DFT results

In experiments on RuO2 (P42/mnm), the band gap is 0 eV (rutile, metallic, no gap). Within DFT (PBEsol), RuO2 in P42/mnm is found to have a calculated Eg of 0.0 eV.
Within r2SCAN with independent particles and HSE06's gap, at long wavelengths, SnCsP in P3m1, trigonal (gap: HSE06, wavelength: 589, thickness: 500) is found to have an independent-particle refractive index in the long-wavelength limit of 2.95 and a static birefringence Δn (IPA) of 0.239.
Within DFT (r2SCAN), Ca7MgTi8O24 in R3 is found to have a cell volume per atom of 11 Å³ per atom.
ThMn2B6 in Immm was studied in PBEsol, quasi-harmonic to first order, where its αL (directional mean, 300 K, PBEsol) equals 5.1 ×10⁻⁶ K⁻¹, its average linear thermal expansion coefficient from 300 to 1000 K calculated with PBEsol equals 6.9 ×10⁻⁶ K⁻¹, its PBEsol Grüneisen parameter γ at room temperature equals 1.28 and its (∂P/∂T)_V at room temperature from PBEsol equals 3.79 MPa/K.
Nb₄K₅SbO₁₅ in Cm, monoclinic was studied in at 0 K, r2SCAN, where its largest clamped electro-optic coefficient equals 99.84 pm/V, its constant-strain EO figure of merit n³r in the most favorable direction equals 1109.4 pm/V and its maximum clamped n³r/ε (ε along the applied field) equals 10.86 pm/V.
ThGeS in I4/mmm was studied in DFT (PBEsol), where its lowest principal resistivity ρ_min at room temperature (phonon scattering only) equals 13.87 micro-ohm cm, its ratio of the largest to the smallest principal resistivity equals 9.97, its electron-phonon resistivity at 77 K in the Ziman approximation equals 3.52 micro-ohm cm, its phonon-limited temperature coefficient of resistivity α (300 K) equals 0.35 % per K, its electron momentum relaxation time at room temperature (Drude model) equals 11.1 fs and its Drude plasma frequency ωp from PBEsol equals 4.72 eV.
PtPdLi₂ in Imm2, orthorhombic was studied in DFT (r2SCAN), where its ρ equals 9.60 g/cm3, its ΔE vs. competing phases equals -1 meV atom⁻¹ and its DOS at the Fermi level equals 0.30 per eV per atom.
Within PBEsol with the coupling to phonons, HfH in P4₂/mmc, tetragonal is found to have a γ of 2.41 mJ/(mol K²).
BiLiS₂ in Fd3̄m, cubic was studied in hybrid DFT (HSE06) (remark: without LO-TO splitting), where its highest Γ-point phonon frequency equals 264 cm^-1.
Within DFT (r2SCAN), SrGeH in Cmcm, orthorhombic is found to have a lowest principal value of ρe-ph at room temperature from the r2SCAN functional of 23.18 micro-ohm cm, a resistivity anisotropy ρ_max/ρ_min (r2SCAN) of 4.21, a Ziman resistivity ρe-ph at T = 77 K (r²SCAN) of 8.94 micro-ohm cm, a phonon-limited temperature coefficient of resistivity α (r2SCAN, 300 K) of 0.359 % per K, a τ_Drude (300 K, r2SCAN) of 8.2 fs and an intraband plasma energy at the r2SCAN level of 3.63 eV.
Experiment gives ZnLiSb (P63mc) a density of 5.222 g/cm³ (GaGeLi type). Within hybrid DFT (HSE06), hexagonal ZnLiSb is found to have a calculated smallest direct gap of 0.94 eV, a ρ of 5.26 g/cm3 and a ΔE vs. competing phases of -47 meV atom⁻¹.
Within rev-vdW-DF2, NaCsTe in P4/nmm, tetragonal is found to have a net magnetization of 0.0 μB/atom.